First-principles data

m-HfO₂, nearest-neighbor Ca_{Hf}–Si_{Hf} pair, charge -1, spin 1/2, about C1 symmetry, nucleus: Ca with 7 O at 2.19 to 2.78 Å, part of the defect, 2.78 Å from the atom with the most spin | PBEsol on HSE06 geometries (remark: this charge is never the stable one) | quadrupole coupling eQVzz/h of ⁴³Ca: -5.77 MHz | net spin on the atom (in its Voronoi cell): 0.004 electrons
α-cristobalite SiO₂(101) at 4.9 OCH₃/nm², etch step (*O)3Si(OCH3) + HF(g) + HF(g) → (*O)2SiF(OCH3) + *OH + HF(g) (HF breaking the Si-O back bond, with a second HF as the proton's relay), 1.63 nm² cell | RPBE//r²SCAN+rVV10 (remark: not checked against measurements; a better way to the gas may need less) | desorption energy of the gaseous product: 0.16 eV